Calculated properties

VTcBr<sub>6</sub> (space group P-31m, No. 162) was studied in r2SCAN+U+rVV10, where its atomic volume equals 28.1 Å³/atom.